Simulation summary

Calculations on *CH<sub>2</sub>NCH + *O → *CH<sub>2</sub>NC + *OH on Cu(111) with harmonic transition-state theory on optB88-vdW//rev-vdW-DF2 (remark: the same calculation in rev-vdW-DF2 missed its lab check on barriers) yield a log10 of the forward rate coefficient in s⁻¹ per surface site at 200 °C, for unit coverages of the reactants of 8.3, a log10 of the forward rate coefficient in s⁻¹ per surface site at 300 °C, for unit coverages of the reactants of 9.2, a log10 of the forward rate coefficient in s⁻¹ per surface site at 400 °C, for unit coverages of the reactants of 9.9 and a log10 k<sub>b</sub> (s⁻¹ per site, unit coverages) at 300 °C of 3.2.
With harmonic transition-state theory on rev-vdW-DF2, we obtain for the reaction CH3CH2CH3* → CH3CH2CH2* + H* on Ir(111) (remark: this method missed its lab check on barriers) a log₁₀ of the forward rate constant k<sub>f</sub> (s⁻¹) at 200 °C of 6.8, a log₁₀ of the forward rate constant k<sub>f</sub> (s⁻¹) at 300 °C of 7.8, a log₁₀ of the forward rate constant k<sub>f</sub> (s⁻¹) at 400 °C of 8.4, a log10 k<sub>b</sub> (s⁻¹ per site, unit coverages) at 300 °C of 7.1 and a log10 of the reaction probability per gas-surface collision at 300 °C of -4.0.